Simulation summary

Compound & Space group & Case & Functional & Remark & Result \\
\hline
ruthenium (Ru) & Fm-3m & in shear on (111) along [-1-12], other stresses relaxed & r2SCAN meta-GGA & - & effective elastic constant of the slowest sound wave at shear strain γ = 7% 120.8 GPa \\
amorphous phase of In-Ga-Zn-O with 3:1:1 cation stoichiometry & - & O atom (neighbours In at 2.09 Å (which has 6 O), In at 2.12 Å (5 O), In at 2.23 Å (5 O), In at 2.53 Å (5 O); 2.55 Å from the defect) at interstitial H (charge -1; as H on metal; nearest metals In at 1.8 Å, In at 2.0 Å, Ga at 3.2 Å, Zn at 3.3 Å and Ga at 3.5 Å) & LAK ΔSCF on r2SCAN geometries & not checked against measurements; a learned potential made the glass; usually not the lowest form at this charge; without the cell's charged background, about 0.2 eV higher per unit of positive charge & O 1s binding energy relative to the average for oxygen in the defect-free film -0.66 eV \\
Mg3CdTe4 & P-43m & H on Te's site, an ordered alloy, in the growth that favours it most, with chemical potentials relative to the elements of -0.71 eV for H and -1.03 eV for Te & r2SCAN+rVV10 with HSE06 band edges & not checked against measurements & formation energy in the +1 charge state with the Fermi level at the valence band maximum 1.11 eV; formation energy in the -1 charge state with the Fermi level at the valence band maximum 4.83 eV; formation energy in the -2 charge state with the Fermi level at the valence band maximum 8.12 eV; energy of defect formation with the Fermi level at the gap centre 2.49 eV \\
titanium silicon carbide (Ti3SiC2) & P6_3/mmc & niobium diffusion by exchange with a vacancy, on Si's site, paired with a vacancy of Si & optB86b-vdW on r2SCAN geometries & not checked against measurements & impurity–vacancy binding energy (positive if attractive) -0.05 eV \\